Calculated properties

At the DFT (PBEsol) level, rhombohedral ZrAl2CaO6 (R32) shows a hole conductivity effective mass (directional harmonic mean) of 0.969 m0.
At the PBE+D3 level, tetragonal Be2Li2CTe (P4mm) (remark: doubtful: it includes the strain energy of another functional's geometry) shows a formation energy from the elements of -0.12 eV per atom.
At the PBEsol+D3(BJ) level, tetragonal Al2GaAs3 (I-4m2) (remark: without LO-TO splitting) shows a highest optical phonon frequency at Γ of 394 cm⁻¹.
At the PET-OMat-S (machine-learned potential) level, Ta4NbC5 (I4/mmm) (+3.6% shear strain between [001] and [110]) shows a strain energy per atom of 6.210 meV/atom and a shear stress of 5.025 GPa.
At the MEAM (force field) level, tetragonal NiCoFe2 (P4/mmm) (+1% equibiaxial strain in (001), other strain components zero) shows a strain energy per atom of 2.818 meV/atom and an average in-plane stress (tensile positive) of 3.811 GPa.
At the DFT (PBE) level, Hf2SnSiO8 (I-4m2) shows an atomic volume of 12.2 Å³ per atom.
At the DFT (PBEsol) level, orthorhombic Pb3F5Cl (Cmc2_1) (at p = 4.5 GPa) shows an atomic volume of 16.7 Å³ per atom.
According to MACE-MPA-0 (machine-learned potential), cubic perovskite strontium hafnium sulfide has a Hill shear modulus of 37.54 GPa, a modulus of elasticity (Hill average) of 96.37 GPa, an elastic stiffness c11 of 146.4 GPa, an elastic stiffness c12 of 38.04 GPa, an elastic stiffness c44 of 29.26 GPa and a Poisson's ratio νH in the Hill approximation of 0.283.
According to DFT (PBEsol), monoclinic ZnCoSe2 (Cm) has a formation energy from the elements of -0.27 eV per atom.
According to PBE0@PBE, trigonal Ga4SeS3 (P3m1) (-2.4% (0001) biaxial strain) has a computed lowest direct band-gap energy E_dir of 3.597 eV.
At the PET-OMat-S (machine-learned potential) level, HfTaN (Pm) shows a formation energy from the elements of -1.13 eV per atom.
At the DFT (PBE) level, wurtzite gallium antimonide shows an atomic volume of 29.9 Å³ per atom.
According to DFT-LDA, tetragonal SnTiPb2O6 (P4/mmm) has a computed lowest direct band-gap energy E_dir of 2.368 eV.
According to DFT (PBEsol), cubic CrRb2F6 (Fm-3m) (+2% (001) biaxial strain) (remark: doubtful: the average over energy may be far from the value at the Fermi level itself, and can even change the other way) has a N(E) within ~0.2 eV of EF of 0.829 states/eV per atom.
At the MACE-MPA-0 (machine-learned potential) level, tetragonal Pb4AuNi (I422) shows an atomic volume of 24.6 Å³ per atom.
According to DFT (PBEsol), tetragonal NbTaC2 (P4/mmm) (+1.5% strain along the [110] axis, no transverse cell relaxation) has a N(E) within ~0.2 eV of EF of 0.335 states/eV per atom, a mean Fermi speed of 8.585 10⁵ m/s, a strain energy per atom of 4.671 meV/atom and a σ (uniaxial, tension positive) of 9.382 GPa.
According to TPSS, PbCrO3 (Pm-3m) (remark: not the ground state) has a total magnetic moment per atom of 0.40 μ_B/atom.
According to SevenNet-l3i5 (machine-learned potential), tetragonal AlLiSi (P4/nmm) has a formation energy from the elements of -0.16 eV per atom.
According to DFT (PBE), cubic Ag4Zn3Sc (Im-3m) has a calculated density of 8.061 g/cm3, a mean nearest-neighbour (NN) spacing of 2.823 Å, an a of 6.519 Å and a Zn-site bond length averaged over the 8 nearest neighbours of 2.823 Å.
At the DFT (PBE) level, hexagonal NbTaN2 (P-6) (-2.4% (0001) biaxial strain) shows an out-of-plane strain ε⊥ for the (0001) orientation of 1.392 %.
At the r²SCAN+D3(BJ) level, rhombohedral BiSb3Se3Te3 (R3m) (at p = 4.5 GPa) shows a volume strain εV of -9.186 %.
At the DFT-LDA level, rhombohedral Li4PCl (R-3m) (+2% equibiaxial strain in (0001), other strain components zero) shows a hole conductivity effective mass (directional harmonic mean) of 0.452 m0, a strain energy per atom of 3.805 meV/atom and an average in-plane stress (tensile positive) of 1.703 GPa.
At the DFT (PBEsol) level, monoclinic ZrHfGe2O8 (C2/m) (remark: doubtful) shows an effective mass of electrons of 1.01 m0.
According to HSE06@PBE, hexagonal Ge3Si3N8 (P-6) ([0001] axis strained uniaxially by -2%) has a computed Eg of 4.40 eV.